Calculated properties

With ωB97X-D3(BJ), we obtain for an intermediate in the gas-phase ligand-exchange reaction Sc(CH₃)₂Br + Al(CH₃)₃ → Sc(CH₃)₃ + Al(CH₃)₂Br (singlet, with both the reactant and the product bonds) an Al-Br bond distance (bond that forms during the reaction) of 2.51 Å and a Mayer bond index of the Al-Br bond that the reaction creates of 0.47.